Calculated properties

Task: estimate the r2SCAN result for BaGeNi2 (P63/mmc).
Answer: a 4.133 Å, unit-cell edge length c 11.09 Å, calculated density 6.627 g/cm^3 and average distance from each atom to its closest neighbor 2.578 Å

Q: What does r2SCAN give for MoTa2Nb4 (C2/m) (at 3 GPa)?
A: The a is 10.29 Å, the lattice parameter b is 3.255 Å, the unit-cell edge length c is 7.352 Å, the calculated density is 11.32 g/cm^3, the average distance from each atom to its closest neighbor is 2.764 Å and the min. Ta–1NN distance is 2.750 Å.

Task: estimate the r2SCAN result for AgCuF8Ti (P3m1) (under 8 GPa pressure).
Answer: a 6.200 Å, unit-cell edge length c 3.957 Å, calculated density 4.679 g/cm^3, average distance from each atom to its closest neighbor 1.895 Å, min. F–1NN distance 1.843 Å and longest F–neighbour distance in the first coordination sphere 1.984 Å

Task: estimate the r²SCAN+rVV10 result for GaScN2 (P-3m1).
Answer: a 3.587 Å, unit-cell edge length c 8.746 Å, calculated density 4.863 g/cm^3 and average distance from each atom to its closest neighbor 2.067 Å